Computed values

SrMo5O8 in P21/c, temperature: 300, mass of: Sr, mass: 300.0 by Boltzmann equation in r2SCAN, with Sr's mass set to 300 => lattice thermal conductivity in its best direction at 300 K by the Boltzmann equation in r2SCAN, with one element's mass changed 7.16 W/(m K), lattice thermal conductivity in its worst direction at 300 K by the Boltzmann equation in r2SCAN, with one element's mass changed 3.98 W/(m K), ratio of the best direction's lattice thermal conductivity to the worst's at 300 K by the Boltzmann equation in r2SCAN, with one element's mass changed 1.80, mean lattice thermal conductivity with one isotope of each element at 300 K by the Boltzmann equation in r2SCAN, with one element's mass changed 5.48 W/(m K), mean width of the phonons, as a share of their frequency, at 300 K by the Boltzmann equation in r2SCAN, with one element's mass changed 0.76 %, share of the lattice thermal conductivity that is tunnelling between modes at 300 K by the Boltzmann equation in r2SCAN, with one element's mass changed 5.85 %